| compound | symmetry | case | theory | remark | result |
|---|---|---|---|---|---|
| Zn2HgMg2Se5 | I-4m2 | - | r²SCAN+D4+SOC | - | mh* (harmonic average over directions) 0.391 mₑ |
| CaWO4 | I41/a | +0.75% shear strain between [001] and [110] | r2SCAN | - | average nearest-neighbor distance 1.896 Å; minimum first-shell distance around Ca 2.429 Å; longest Ca bond length in the first coordination shell 2.476 Å |
| ordered TaAs0.5P0.5 | Cm | - | BEEF-vdW | - | mean atomic volume 16.8 Å³ per atom |
| ordered MgSe0.75Te0.25 | Cm | +1% uniaxial strain along [010] | r2SCAN | - | lowest optical phonon frequency at Γ (imaginary shown as negative) 51.80 1/cm; average high-frequency dielectric constant 4.461; static refractive index n(0) averaged over directions 2.112 |
| CuAuF6 | R-3 | - | r2SCAN | without LO-TO splitting | ω_max(Γ) 556 1/cm |
| IrPTe | Pmn2_1 | - | r²SCAN-L | - | electron effective mass m* 0.46 mₑ |
| LaPtSi | I41md | -1% biaxial strain in the (001) plane | r2SCAN | - | lowest optical phonon frequency at Γ (imaginary shown as negative) 72.61 1/cm |
| Cu4WHf | F-43m | - | HSE03 | doubtful | mean atomic volume 14.1 Å³ per atom |
| InTaO4 | F-43m | - | vdW-DF2 | - | E_f -2.33 eV per atom |
| Ga2InNAs2 | Imm2 | - | PBEsol | - | mean atomic volume 19.9 Å³ per atom |
| W2TiC2 | Immm | - | HSE06 | - | DOS near EF (about ±0.2 eV) 0.326 states/eV per atom |
| fluorite-type NiSi2 | - | +2% biaxial strain in the (001) plane, other dimensions held | GFN1-xTB (tight binding) | - | strain energy per atom 6.792 meV per atom; average of the two in-plane principal stresses (tension taken as positive) 3.423 GPa |
| W2MoN6 | C222 | at 1 GPa | r²SCAN+D3(BJ) | - | mean atomic volume 20.3 Å³ per atom |
| SnIn2Rh2 | P-3m1 | -3% biaxial strain in the (0001) plane | BLYP | doubtful | strain energy per atom 9.753 meV per atom |
| Au3BiSe4 | C2/m | - | AM05 | - | E_f -0.08 eV per atom |
| FeIrSrB2 | I-4m2 | - | r²SCAN+rVV10 | - | mean atomic volume 15.2 Å³ per atom |
| GaAl4P4As | Imm2 | - | PET-OMat-S (machine-learned potential) | - | E_f -0.55 eV per atom |
| CdPdAu6 | I4/mmm | - | r2SCAN | without LO-TO splitting | ω_max(Γ) 155 1/cm |
| AuPd2Hf | I4/mmm | - | PET-OMat-S (machine-learned potential) | - | B0 170 GPa |
| Al7PAs4Sb2 | R3m | - | PBEsol | - | electron effective mass m* 0.34 mₑ |
| V6PdSi | Pm-3 | - | MS-B86bl | - | mean atomic volume 13.3 Å³ per atom |
| CdAgCl3 | P-31m | - | r²SCAN+D4 | - | average high-frequency dielectric constant 3.556; static refractive index n(0) averaged over directions 1.886; ne − no -0.121 |
| MoCs2OBr5 | I4mm | - | PBEsol | - | electron effective mass m* 1.32 mₑ |
| TiCr2 | Fd-3m | +3.38% shear strain between [001] and [110] | HSE06 | - | lowest optical phonon frequency at Γ (imaginary shown as negative) 240.4 1/cm |